{"formula": "gaseous HSCH2CH2SH", "case": "name: 1,2-ethanedithiol", "xc": "ωB97M-V//ωB97X-D3(BJ)", "remark": "the ion is at best metastable", "proportion of S 3p character in the extra electron's orbital at the fragmented anion geometry [%]": 98, "r_rms of the excess-electron orbital (fragmented anion) [Å]": 1.8}
{"formula": "gaseous S(O)H2", "case": "name: dihydridooxosulfur", "xc": "ωB97M-V//ωB97X-D3(BJ)", "proportion of S 3p character in the extra electron's orbital at the fragmented anion geometry [%]": 97, "r_rms of the excess-electron orbital (fragmented anion) [Å]": 1.4}
{"formula": "gaseous SH(NEt2)", "case": "name: (diethylamido)hydridosulfur", "xc": "ωB97M-V//ωB97X-D3(BJ)", "proportion of S 3p character in the extra electron's orbital at the fragmented anion geometry [%]": 93, "r_rms of the excess-electron orbital (fragmented anion) [Å]": 1.7}